HSE06 run on Ni3RuSi4 [R3, rhombohedral], point defect Bi_Si (next to 6 Ni, 1 Ru and 6 Si), substitution level 1/16 finished: substitutional energy = 3.48 eV